V2MoAl (space group P42/mmc), -0.5% uniaxial strain along [110]; LDA; computed band gap: 0.00 eV
stannite-type CuMn2InSe4 (space group I-42m), uniaxial strain ∥ [110]: +1%; r2SCAN+rVV10; hole mass (harmonic mean over directions): 0.727 m_e; largest spin moment on one atom: 4.334 μB; energy relative to the unstrained cell: 0.387 meV/atom; uniaxial stress, positive in tension: 0.509 GPa
CdHgV2O6 (space group P1), P1 configuration, 50% heteroatomic pairs; HSE06 (remark: doubtful: it includes the strain energy of another functional's geometry); energy relative to the P1 order with 100% unlike pairs: -3.192 meV/atom
Hf3Ta2WN6 (space group P3m1), uniaxial strain ∥ [11-20]: -1.5%; PBEsol; reflectance at 589 nm: 41.07 %; refractive index at 589 nm: 3.091; extinction coefficient at 589 nm: 2.060; refractive index at 193 nm: 2.649; extinction coefficient at 193 nm: 1.714
C4H12Si (space group Pnma), at a pressure of 2 GPa; r2SCAN+D3(BJ); hole mass (harmonic mean over directions): 1.603 m_e
tin dioxide (space group P6_222); PBEsol; mean electron effective mass: 0.36 electron masses [experiment: SnO2 (P42/mnm): electron mass = 0.3 m_e (density-of-states)]
PtPd2Sn (space group P4/mmm); r²SCAN; volume: 16.2 Å³ per atom
lanthanum disilicide (space group I4_1/amd), using the CmSi2 lattice constants; HSE06 (remark: doubtful: it relaxed to a cell whose proportions differ from the given one's by over 8%); density of states within about 0.2 eV of the Fermi level: 0.335 states/eV per atom